1. monoclinic HfO2, silver interstitial, each chemical potential set to the energy per atom of the pure element: hybrid DFT (HSE06) (remark: a lower state may be missing; not checked against measurements) defect formation energy with E_F halfway between the VBM and CBM 4.62 eV, thermodynamically stable charge state at E_F = E_VBM + E_g/2 1 e, formation energy E_f of the defect with charge +3 for a Fermi level at the top of the valence band -0.75 eV, formation energy E_f of the defect with charge +2 for a Fermi level at the top of the valence band 0.24 eV, formation energy E_f of the defect with charge +1 for a Fermi level at the top of the valence band 1.78 eV, formation energy E_f of the defect with charge -1 for a Fermi level at the top of the valence band 11.37 eV
2. HfRh3B (space group Pm-3m), r2SCAN structure: LAK (remark: its Fermi surface is small, so slight doping could change this greatly; it has a gap, or nearly one, in some functional, so may be no metal) ballistic conductance per unit area across the (001) plane 0.00994 ×10¹⁵ S/m², ballistic conductance per unit area across the (110) plane 0.0102 ×10¹⁵ S/m², ballistic conductance per unit area across the (111) plane 0.0102 ×10¹⁵ S/m²
3. H abstraction from HCOOH* by Me-amd* yielding HCOO* and HMe-amd* on the (111) surface of iridium, HMe-amd: N,N'-dimethylacetamidine, Me-amd: N,N'-dimethylacetamidinate: rev-vdW-DF2 (remark: this method missed its lab check) E_act vs. separately adsorbed reactants 0.39 eV
4. beta-Si3N4, carbon interstitial, total magnetic moment 1 μB for q = -1 and 0 μB for q = -2, metastable configuration at q = -1: hybrid DFT (HSE06) (remark: such values missed their lab check) emission FWHM at 0 K for electron capture in charge state -1 0.44 eV, spectral width of the emission at T = 0 K (h⁺ capture, initial q = -2) 0.61 eV
5. LaRhIn (space group P-62m, No. 189), r2SCAN-relaxed structure: r2SCAN + SOC mean Fermi velocity v_F 3.65 ×10⁵ m/s
6. rearranged bare β-Ga2O3(010) after 2-for-1 replacement of oxygen by bromine (0.7 O replaced per nm²), in-plane supercell area: 1.37 nm2: HSE06//r2SCAN+rVV10 (remark: a rebuilt layer, which a real surface needn't reach) vacuum level shift relative to the unmodified surface, referenced to the electrostatic potential deep in the slab -0.88 eV
7. bare TiN(100), C atom (bonded to 3 H and N; one of 6 alike) of intact adsorbed HfCp(NMe2)3, coverage 0.86 per nm²: PBEsol ΔSCF on r2SCAN+rVV10 geometries (remark: not checked against measurements; the hole is probably overscreened in this small cell) C 1s binding energy shift with respect to C bound to 3 H and one N in gaseous CpHf(NMe2)3 after addition of the adsorbate-free surface's work function -1.85 eV
8. tetragonal (P42/nmc) HfO2:Y with Y at a cation-site fraction of 6.25% and compensating V_O at an O-site fraction of 1.56%, in-plane lattice fixed to the polar phase's (001) plane at -2% biaxial strain, most stable orientation of this phase, one Hf30Y2O63 special quasirandom structure: DFT (r2SCAN) (remark: not checked against measurements) shortest lattice parameter of the pseudocubic cell 4.945 Å, intermediate axis length of the pseudocubic unit cell 5.127 Å, longest pseudocubic axis 5.156 Å
9. gas-phase reaction Al(C2H5)2(EtCp) → Al(C2H5)2(CH3) + cyclo[C(CH2)CHCHCHCH]: transition-state theory on r2SCAN-D4//PBE0-D3(BJ) with Lindemann falloff (remark: the same calculation in ωB97M-V missed its lab check on main-group rates; a bond opens before this saddle, over an unknown barrier) decadic logarithm of the maximum rate coefficient in s⁻¹ at 300 °C in 100 Pa of N2 -2.6
10. aqueous [Co(HO2)(OH)(H2O)4], octahedral, quartet, ligand bound by 1 O, protonated at O; ligand, in any protonation state: peroxide: B3LYP-D4/C-PCM with no outer waters harmonic wavenumber of the highest-frequency mode 3833 cm-1
11. individual Pt adatom at the Cu(111) B-step with triangular microfacets: RPBE (remark: the same calculation in r2SCAN+rVV10 missed its lab check on barriers; the adatom is metastable, as it's lower once it enters or rearranges the surface) terrace hopping barrier, upper terrace 0.035 eV, energy barrier for hops parallel to the step, at its lower edge 0.481 eV, step-descent barrier by hopping, from the upper step edge 0.804 eV, step-edge (Ehrlich–Schwoebel) barrier for interlayer hopping, descent saddle minus terrace saddle 0.640 eV, activation energy for step descent via the exchange mechanism, starting at the upper edge 0.031 eV, ESB for descent by exchange (descent transition state relative to terrace transition state) -0.133 eV
12. InGaZnO4 (space group P2/m), Cr on Ga's site, with its cations ordered, net spin 1 μB at charge +2 and 2 μB at charge +1: DFT (r2SCAN) (remark: such barriers missed their lab check, and real ones can be far lower) classical electron-capture energy barrier from the crossing of the configuration-coordinate curves, initial charge +2 0.20 eV